{"compound": "Mg3In2Ga", "space_group": "Cmmm", "system": "(010)-oriented surface, film thickness 6.8 Å", "method": "r2SCAN", "surface formation energy [J m⁻²]": 0.7}
{"compound": "CoPtNi3Al3", "space_group": "P4mm", "system": "neutral point defect Va_{Al} (site 1 of 3), 32-atom supercell, elemental reference states", "method": "optB88-vdW", "remark": "doubtful: it includes the strain energy of another functional's geometry", "formation energy E_f [eV]": 1.9}
{"compound": "AsPTe3", "space_group": "C2/m", "method": "vdW-DF3-opt1", "volume [Å³/atom]": 27}
{"compound": "Hg3Zn3S2Se4", "space_group": "P3m1", "system": "neutral S vacancy (next to 4 Hg), 48-atom cell, from the pure elements", "method": "PET-OMAD-S (machine-learned potential)", "formation energy E_f [eV]": 1.1}
{"compound": "Cd3Zn2SSe4", "space_group": "Cm", "system": "neutral point defect Va_{Cd} (next to 3 S and 1 Se), 30-atom supercell, elemental reference states", "method": "r²SCAN+D3(BJ)-ATM", "remark": "doubtful: it includes the strain energy of another functional's geometry", "formation energy E_f [eV]": 4.2}
{"compound": "BaPt4Si4", "space_group": "I4/m", "system": "(100)-oriented surface, film thickness 4.2 Å", "method": "optPBE-vdW", "remark": "doubtful", "electronic density of states near the Fermi level (within about 0.2 eV) [states/eV per atom]": 0.442}
{"compound": "Fe4Ir4Mn4Al3Ga", "space_group": "P-43m", "method": "PBEsol", "K_0 [GPa]": 172}
{"compound": "La4SiAs2Se", "space_group": "P2/m", "method": "r²SCAN+SOC", "remark": "doubtful: it includes the strain energy of another functional's geometry", "heat of formation [eV per atom]": -1.7}
{"compound": "RbK2Ag3Sb2", "space_group": "R-3m", "system": "point defect Au_{Ag}, on 1 of 12 sublattice sites", "method": "r2SCAN", "cell length a [Å]": 6.211, "unit-cell edge length c [Å]": 22.86, "average nearest-neighbor distance at the 2-coordinate dopant site [Å]": 2.681, "volume change per atom [%]": -0.262}
{"compound": "Au3CuIn", "space_group": "Pmmn", "system": "(100)-oriented surface, film thickness 8.3 Å", "method": "r2SCAN", "work function φ [eV]": 4.5}
{"compound": "B2 rhodium aluminide", "system": "point defect Re_{Rh}, on 1 of 16 sublattice sites", "method": "HSE06", "electronic density of states near the Fermi level (within about 0.4 eV) [states/eV per atom]": 0.125}
{"compound": "Sc4In2AlN7", "space_group": "Cm", "system": "neutral point defect Va_{Sc} (site 1 of 4), supercell of 42 atoms", "method": "LDA", "largest local spin magnetic moment μ_spin [Bohr magnetons]": 0.484}